Computed values

Compound & Symmetry & Functional & Formation enthalpy [eV/atom] \\
\hline
ordered Mg0.4Cd0.6Se0.6S0.4 & Cm, No. 8 & GGA-PBEsol & -0.9 \\